Simulation summary

| compound | symmetry | system | method | remark | result |
|---|---|---|---|---|---|
| Co₂Fe₈Si (100) surface | C2/m, No. 12 | 13.7-Å-thick slab | HSEsol | - | E_vac − EF 4.19 eV |
| AgAu₆Zr | C2/m, No. 12 | neutral vacancy on the Zr sublattice (VZr), 32-atom simulation cell | HSE | - | N(E) within ~0.4 eV of EF 0.330 states/eV per atom |
| Ag₂La₄O (001) surface | I4/mmm, No. 139 | 15.1-Å-thick slab | HSE | - | E_vac − EF 2.25 eV |
| 1T-zirconium ditelluride | - | Mg substitutional on Zr (MgZr), 1 in every 9 substituted | rVV10 | doubtful | N(E) within ~0.4 eV of EF 0.336 states/eV per atom |